DFT results

An O atom (bonded to 2 In and 1 Zn; 3.02 Å from the defect) at interstitial H (charge -1; as a hydroxyl; nearest metals Ga at 2.5 Å, In at 2.6 Å, Zn at 2.8 Å, Zn at 2.9 Å and In at 3.1 Å) in amorphous InGaZnO₄ (a-InGaZnO₄) was studied in r2SCAN (remark: such values missed their lab check; a learned potential made the glass; it may ionize in a larger cell; metals trap two of the electrons, and in HSE06 such forms are almost never as stable as charge +1), where its ¹⁷O C_Q equals 4.18 MHz and its quadrupolar asymmetry parameter ηQ equals 0.66.
An O atom (bonded to 2 In and 2 Zn; 2.51 Å from the defect) at an O vacancy holding one H (charge -1; as H on metal; the missing O was bonded to 3 In and 1 Zn; nearest metals Zn at 1.7 Å, In at 2.1 Å, In at 2.4 Å, In at 2.5 Å and In at 3.5 Å) in amorphous In-Ga-Zn-O (In:Ga:Zn = 3:1:2) was studied in LAK on r²SCAN geometries (remark: such values missed their lab check; a learned potential made the glass; it may ionize in a larger cell; metals trap two of the electrons, and in HSE06 such forms are almost never as stable as charge +1), where its ¹⁷O C_Q equals -1.64 MHz.
Within HSE06 on r²SCAN geometries, an O atom (bonded to 3 In and 1 Ga; 3.11 Å from the defect) at an O vacancy (charge 0; the missing O was bonded to 1 In, 1 Ga and 2 Zn; nearest metals Zn at 1.6 Å, Ga at 1.8 Å, Zn at 1.8 Å, In at 2.9 Å and Zn at 3.4 Å) in amorphous In-Ga-Zn oxide (In:Ga:Zn = 2:1:2) (remark: such values missed their lab check; a learned potential made the glass) is found to have a ¹⁷O C_Q of 2.55 MHz.
An O atom (bonded to 2 In and 1 Zn at 1.90 to 2.16 Å) in amorphous In-Ga-Zn-O (In:Ga:Zn = 5:1:6) (defect-free quenched configuration #3) was studied in r2SCAN (remark: such values missed their lab check; a learned potential made the glass), where its ¹⁷O C_Q equals 4.49 MHz and its quadrupolar asymmetry parameter ηQ equals 0.53.
Within HSE06 on r²SCAN geometries, an O atom (of a hydroxyl; neighbours Zn at 2.01 Å (which has 4 O), Zn at 2.08 Å (5 O), In at 2.36 Å (6 O); H at 0.970 Å; 0.97 Å from the defect) at interstitial H (charge +1; as a hydroxyl; nearest metals Zn at 2.4 Å, Zn at 2.6 Å, Zn at 2.9 Å, In at 2.9 Å and In at 3.4 Å) in amorphous In-Ga-Zn oxide (In:Ga:Zn = 1:1:2) (remark: such values missed their lab check; a learned potential made the glass) is found to have a ¹⁷O C_Q of -6.80 MHz and a quadrupolar asymmetry parameter ηQ of 0.23.
Within HSE06 on r²SCAN geometries, an O atom (neighbours Ga at 1.93 Å (which has 4 O), Ga at 2.02 Å (4 O), Zn at 2.07 Å (5 O), In at 2.30 Å (5 O); 2.9 Å from the defect) at an O vacancy (charge +2; the missing O was bonded to 2 Ga and 1 Zn; nearest metals Zn at 2.2 Å, Ga at 2.3 Å, Ga at 2.6 Å, Zn at 3.3 Å and Zn at 3.5 Å) in amorphous In-Ga-Zn-O (In:Ga:Zn = 1:2:1) (remark: such values missed their lab check; a learned potential made the glass) is found to have a ¹⁷O C_Q of 3.55 MHz and a quadrupolar asymmetry parameter ηQ of 0.40.
An O atom (bonded to 3 In and 1 Ga; 3.99 Å from the defect) at interstitial H (charge -1; as a hydroxyl; nearest metals Zn at 2.4 Å, Ga at 2.9 Å, In at 2.9 Å, In at 2.9 Å and In at 3.0 Å) in amorphous In-Ga-Zn-O (In:Ga:Zn = 2:1:1) was studied in LAK on r²SCAN geometries (remark: such values missed their lab check; a learned potential made the glass; it may ionize in a larger cell; metals trap two of the electrons, and in HSE06 such forms are almost never as stable as charge +1; the sign means little, as η is near 1), where its ¹⁷O C_Q equals -3.23 MHz.
Within HSE06 on r²SCAN geometries, an O atom (bonded to 1 In and 3 Zn; 2.72 Å from the defect) at interstitial H (charge -1; as H on metal; nearest metals Zn at 1.6 Å, Zn at 1.9 Å, Zn at 2.1 Å, Zn at 2.3 Å and Zn at 3.0 Å) in amorphous In-Ga-Zn-O (In:Ga:Zn = 2:1:3) (remark: such values missed their lab check; a learned potential made the glass; usually not the lowest form at this charge; the sign means little, as η is near 1) is found to have a ¹⁷O C_Q of -2.88 MHz.
Within r2SCAN, an O atom (bonded to 1 In and 4 Zn at 1.99 to 2.31 Å) in amorphous indium-zinc oxide (1:3 In:Zn) (defect-free quenched configuration #3) (remark: such values missed their lab check; a learned potential made the glass) is found to have a ¹⁷O C_Q of -1.23 MHz and a quadrupolar asymmetry parameter ηQ of 0.49.
An O atom (bonded to 4 Zn; 2.63 Å from the defect) at an O vacancy holding one H (charge -1; as H on metal; the missing O was bonded to 4 Zn; nearest metals Zn at 1.8 Å, Zn at 1.8 Å, Zn at 2.2 Å, Zn at 2.7 Å and Zn at 3.3 Å) in amorphous Ga-Zn oxide (Ga:Zn = 1:5) was studied in LAK on r²SCAN geometries (remark: such values missed their lab check; a learned potential made the glass; metals trap two of the electrons, and in HSE06 such forms are almost never as stable as charge +1), where its ¹⁷O C_Q equals -2.03 MHz.
Within r²SCAN with semicore states, an O atom (bonded to 2 In and 1 Ga at 1.93 to 2.18 Å) in amorphous indium-gallium oxide (1:1 In:Ga) (defect-free quenched configuration #1) (remark: such values missed their lab check; a learned potential made the glass) is found to have a ¹⁷O C_Q of 4.31 MHz.
An O atom (bonded to 1 Ga and 2 Zn; 2.96 Å from the defect) at interstitial H (charge +1; as a hydroxyl; nearest metals Zn at 2.4 Å, Zn at 2.5 Å, Zn at 2.7 Å, Ga at 2.9 Å and In at 2.9 Å) in amorphous In-Ga-Zn-O (In:Ga:Zn = 1:3:6) was studied in HSE06 on r²SCAN geometries (remark: such values missed their lab check; a learned potential made the glass), where its ¹⁷O C_Q equals 4.99 MHz.
Within r2SCAN, an O atom (bonded to 4 Zn at 1.98 to 2.05 Å) in amorphous In-Ga-Zn oxide (In:Ga:Zn = 1:1:4) (defect-free, quenched sample 4) (remark: such values missed their lab check; a learned potential made the glass) is found to have a ¹⁷O C_Q of 2.06 MHz and a quadrupolar asymmetry parameter ηQ of 0.51.
An O atom (bonded to 4 In; 2.92 Å from the defect) (the higher in coupling of 2 such) at an O vacancy holding two H (charge +2; as one H on metal and a hydroxyl; the missing O was bonded to 3 In; nearest metals In at 1.8 Å, In at 2.2 Å, In at 2.3 Å, In at 3.7 Å and In at 3.7 Å) in amorphous In-Ga oxide (In:Ga = 3:1) was studied in r2SCAN (remark: such values missed their lab check; a learned potential made the glass), where its ¹⁷O C_Q equals 3.50 MHz and its quadrupolar asymmetry parameter ηQ equals 0.25.
An O atom (bonded to 2 In and 2 Zn at 1.99 to 2.24 Å) in amorphous indium-zinc oxide (1:1 In:Zn) (defect-free quenched configuration #2) was studied in r²SCAN with semicore states (remark: such values missed their lab check; a learned potential made the glass), where its ¹⁷O C_Q equals -1.50 MHz.
Within HSE06 on r²SCAN geometries, an O atom (bonded to 1 In, 1 Ga and 1 Zn at 1.81 to 2.11 Å) in amorphous In-Ga-Zn-O (In:Ga:Zn = 1:3:2) (defect-free quenched configuration #2) (remark: such values missed their lab check; a learned potential made the glass) is found to have a ¹⁷O C_Q of 3.01 MHz.
An O atom (bonded to 1 In and 2 Zn at 1.94 to 2.04 Å) in amorphous In-Ga-Zn oxide (In:Ga:Zn = 2:2:1) (defect-free, quenched sample 8) was studied in LAK on r²SCAN geometries (remark: such values missed their lab check; a learned potential made the glass), where its ¹⁷O C_Q equals 4.41 MHz.
Within r2SCAN, an O atom (bonded to 2 Ga and 1 Zn; 3.69 Å from the defect) at an O vacancy holding two H (charge +2; as one H on metal and a hydroxyl; the missing O was bonded to 2 Ga and 2 Zn; nearest metals Ga at 1.8 Å, Zn at 2.6 Å, Zn at 2.9 Å, Ga at 3.0 Å and Zn at 3.1 Å) in amorphous gallium-zinc oxide (1:1 Ga:Zn) (remark: such values missed their lab check; a learned potential made the glass) is found to have a ¹⁷O C_Q of 6.61 MHz and a quadrupolar asymmetry parameter ηQ of 0.36.
Within LAK on r²SCAN geometries, an O atom (bonded to 5 In; to 4 In without the defect; 3.66 Å from the defect) at interstitial H (charge +1; as a hydroxyl; nearest metals In at 2.5 Å, In at 2.6 Å, In at 2.7 Å, In at 2.7 Å and In at 2.7 Å) in amorphous In2O3 (remark: such values missed their lab check; a learned potential made the glass) is found to have a ¹⁷O C_Q of -1.51 MHz.
Within LAK on r²SCAN geometries, an O atom (bonded to 2 In and 1 Ga; 2.82 Å from the defect) at an O vacancy (charge 0; the missing O was bonded to 3 In; nearest metals In at 1.6 Å, In at 2.0 Å, In at 2.2 Å, Ga at 3.0 Å and Zn at 3.2 Å) in amorphous In-Ga-Zn-O (In:Ga:Zn = 4:2:3) (remark: such values missed their lab check; a learned potential made the glass) is found to have a ¹⁷O C_Q of 5.37 MHz.
An O atom (bonded to 3 Ga; 3.15 Å from the defect) at interstitial H (charge -1; as H on metal; nearest metals Ga at 1.6 Å, Ga at 2.1 Å, Ga at 2.8 Å, Ga at 2.8 Å and Ga at 3.5 Å) in amorphous Ga₂O₃ (a-Ga₂O₃) was studied in HSE06 on r²SCAN geometries (remark: such values missed their lab check; a learned potential made the glass; usually not the lowest form at this charge), where its ¹⁷O C_Q equals 5.94 MHz.